* CdZn4Te5 (Cm, monoclinic): bond-order (force field) (remark: without LO-TO splitting) top optical phonon 240 cm⁻¹
* Y5PtZn4 (P4/mmm): DFT (PBEsol) (remark: without LO-TO splitting) top optical phonon 183 cm⁻¹
* GaAlB2P4 (Cm, monoclinic): DFT (PBEsol) (remark: without LO-TO splitting) top optical phonon 718 cm⁻¹
* Pb4GeSe5 (I4): DFT (PBEsol) (remark: without LO-TO splitting) top optical phonon 151 cm⁻¹
* InBiTe2 (R-3m, rhombohedral): PET-OMat-S (machine-learned potential) (remark: without LO-TO splitting) top optical phonon 100 cm⁻¹
* LiFeCl4 (I-4, tetragonal): PET-OMat-S (machine-learned potential) (remark: doubtful: it relaxed to a cell whose proportions differ from the given one's by over 8%; without LO-TO splitting) top optical phonon 356 cm⁻¹
* LaZrPd2 (P4/mmm, tetragonal): DFT (PBEsol) (remark: without LO-TO splitting) top optical phonon 172 cm⁻¹
* TaCrGaC (P-3m1): DFT (PBEsol) (remark: without LO-TO splitting) top optical phonon 712 cm⁻¹
* K2Li3Br5 (C2/m, monoclinic): DFT (PBEsol) (remark: without LO-TO splitting) top optical phonon 353 cm⁻¹
* TiAuAl (I4mm): EAM (force field) (remark: doubtful: it relaxed to a cell whose proportions differ from the given one's by over 8%; without LO-TO splitting) top optical phonon 225 cm⁻¹
* NiAl5 (P-3m1, trigonal): MEAM (force field) (remark: without LO-TO splitting) top optical phonon 363 cm⁻¹
* MgZnSe2 (Pmc2_1, orthorhombic): DFT (PBEsol) (remark: without LO-TO splitting) top optical phonon 290 cm⁻¹
* Co5GaAl4 (P4/mmm, tetragonal): DFT (PBEsol) (remark: without LO-TO splitting) top optical phonon 414 cm⁻¹
* BaMn3As3 (P6_3/m, hexagonal): DFT (r2SCAN) (remark: doubtful: it relaxed to a cell whose proportions differ from the given one's by over 8%; without LO-TO splitting) top optical phonon 262 cm⁻¹
* Ta8Nb3 (C2/m, monoclinic): PET-OMat-S (machine-learned potential) (remark: without LO-TO splitting) top optical phonon 172 cm⁻¹
* Mg3La3IrPd2 (P-62m, hexagonal): PET-OMat-S (machine-learned potential) (remark: without LO-TO splitting) top optical phonon 268 cm⁻¹